Calculations on Ta at the Σ3 (111)[1-10] symmetric tilt grain boundary (coherent twin) in fcc Ir (substituting for Ir, 1.3 solute atoms per nm²) with r2SCAN meta-GGA yield a minimum Ta-Ir distance of 2.71 Å, a net Bader charge of the Ta solute atom of 1.77 e and an extra boundary-normal displacement of the grains compared with the clean boundary (positive = expansion) of 0.02 Å.